Simulation summary

With PET-MAD-S 1.6 (machine-learned potential), we obtain for MgTe3 (P-42_1m, no. 113) a lowest zone-centre optic mode frequency (negative when imaginary) of 16.93 cm^-1.
With PET-OMat-S (machine-learned potential), we obtain for A15 V3As ((110) biaxial strain, ε = +1%) a lowest zone-centre optic mode frequency (negative when imaginary) of 143.5 cm^-1.
Experimentally, PbBr2 (Pnma) has a refractive index of 2.53 (white light). Calculations on cotunnite-type PbBr2 (Pnma) with DFT-PBEsol yield a lowest zone-centre optic mode frequency (negative when imaginary) of 16.24 cm^-1, a mean clamped-ion dielectric constant of 6.301 and a long-wavelength index of refraction (isotropic average) of 2.510.
With DFT-PBEsol, we obtain for In4AsSb3 (P-43m) (on the lattice of Ga4AsSb3) a lowest zone-centre optic mode frequency (negative when imaginary) of -44.30 cm^-1.
Calculations on TiNi2Al (Fm-3m) with PW91 yield a lowest zone-centre optic mode frequency (negative when imaginary) of 109.5 cm^-1.
Calculations on Al4CoPt3 (R3, no. 146) with EAM (force field) yield a lowest zone-centre optic mode frequency (negative when imaginary) of 52.86 cm^-1.
Calculations on beta-anhydrous magnesium chloride (P-3m1, no. 164) with r2SCAN+D3(BJ) yield a lowest zone-centre optic mode frequency (negative when imaginary) of 163.5 cm^-1.
Calculations on Mo2SSe2Te (P3m1) with MACE-MPA-0+D3(BJ) (machine-learned potential) yield a lowest zone-centre optic mode frequency (negative when imaginary) of 18.54 cm^-1.
With SevenNet-l3i5 (machine-learned potential), we obtain for Sr2H2ClBr (P4mm, no. 99) (applied [110]–[001] shear of +4.5%) a lowest zone-centre optic mode frequency (negative when imaginary) of 76.75 cm^-1.
Calculations on a freestanding sheet of MoSSe (uniaxial strain of +3.6% parallel to the shortest primitive vector) with PET-OMAD-S (machine-learned potential) yield a lowest zone-centre optic mode frequency (negative when imaginary) of 195.5 cm^-1.
Experimentally, unstrained AlAs (zinc-blende, F-43m) has an electronic permittivity of 8.2. Calculations on wurtzite aluminium arsenide (P6_3mc, no. 186) ((10-10) biaxial strain, ε = +1.2%) with DFT-PBEsol yield a lowest zone-centre optic mode frequency (negative when imaginary) of 68.95 cm^-1 and a mean clamped-ion dielectric constant of 9.690.
Calculations on AlGaPSb (Pmm2, no. 25) with DFT-PBEsol yield a lowest zone-centre optic mode frequency (negative when imaginary) of 72.76 cm^-1.
With PET-MAD-S 1.6 (machine-learned potential), we obtain for CaF2-type nickel disilicide (-1% uniaxial deformation along [110]) a lowest zone-centre optic mode frequency (negative when imaginary) of 322.4 cm^-1.
With DFT-PBE, we obtain for Sn2SSe (R-3m) (-0.5% biaxial strain in the (11-20) plane) a lowest zone-centre optic mode frequency (negative when imaginary) of 14.29 cm^-1.
With PET-OMat-S (machine-learned potential), we obtain for Cu4Ag2Ni (I4mm, no. 107) a lowest zone-centre optic mode frequency (negative when imaginary) of 71.02 cm^-1.
Calculations on cadmium tin nitride (P-4m2, no. 115) with PET-OMat-S (machine-learned potential) yield a lowest zone-centre optic mode frequency (negative when imaginary) of 97.80 cm^-1.
With DFT (LDA), we obtain for 1T-tantalum disulphide (+1% uniaxial deformation along [1-100]) a lowest zone-centre optic mode frequency (negative when imaginary) of 227.0 cm^-1.
Calculations on ZnCdSe2 (R3m, no. 160) ((0001) biaxial strain, ε = +1.5%) with PW91 yield a lowest zone-centre optic mode frequency (negative when imaginary) of 38.03 cm^-1.
With PET-OMAD-S (machine-learned potential), we obtain for strontium boride (Pm-3m, no. 221) (-2.4% uniaxial deformation along [110]) a lowest zone-centre optic mode frequency (negative when imaginary) of 172.6 cm^-1.
Calculations on Ti3ZrSi4 (P2_1/m, no. 11) with PET-MAD-S 1.6 (machine-learned potential) yield a lowest zone-centre optic mode frequency (negative when imaginary) of 127.6 cm^-1.
Calculations on dicalcium germanate (P6_3mc, no. 186) with MACE-MPA-0 (machine-learned potential) yield a lowest zone-centre optic mode frequency (negative when imaginary) of -171.1 cm^-1.
Calculations on CuAgCl2 (P3m1, no. 156) ((0001) biaxial strain, ε = -1.2%) with PET-OMat-S (machine-learned potential) yield a lowest zone-centre optic mode frequency (negative when imaginary) of 21.89 cm^-1.
Calculations on RbN2 (I4/mmm) with DFT-PBEsol yield a lowest zone-centre optic mode frequency (negative when imaginary) of 166.4 cm^-1.
Calculations on Al4PAs3 (Pmm2, no. 25) with DFT-PBEsol yield a lowest zone-centre optic mode frequency (negative when imaginary) of 84.38 cm^-1.
With PET-OMAD-S (machine-learned potential), we obtain for NbTaC2 (P-6m2, no. 187) (P = 5 GPa) a lowest zone-centre optic mode frequency (negative when imaginary) of 175.3 cm^-1.
Calculations on NiPdCoFe (Pmmm, no. 47) with EAM (force field) yield a lowest zone-centre optic mode frequency (negative when imaginary) of 150.0 cm^-1.
With MACE-MPA-0 (machine-learned potential), we obtain for InNi6As (P4/mmm, no. 123) a lowest zone-centre optic mode frequency (negative when imaginary) of 100.6 cm^-1.
Calculations on AgSrSeCl (P4/nmm, no. 129) with PET-MAD-S 1.6 (machine-learned potential) yield a lowest zone-centre optic mode frequency (negative when imaginary) of 45.71 cm^-1.
Calculations on Co4Mn2GeSb (R-3m, no. 166) with PET-OMat-S (machine-learned potential) yield a lowest zone-centre optic mode frequency (negative when imaginary) of 119.9 cm^-1.
With DFT-PBEsol, we obtain for SnGeO4 (P2_1/c, no. 14) ((001) biaxial strain, ε = +0.8%) a lowest zone-centre optic mode frequency (negative when imaginary) of 58.01 cm^-1.
With PET-OMat-S (machine-learned potential), we obtain for BiInCu4 (F-43m, no. 216) a lowest zone-centre optic mode frequency (negative when imaginary) of 67.34 cm^-1.
With PBE+D3, we obtain for Al2SeS (R3m, no. 160) a lowest zone-centre optic mode frequency (negative when imaginary) of 75.89 cm^-1.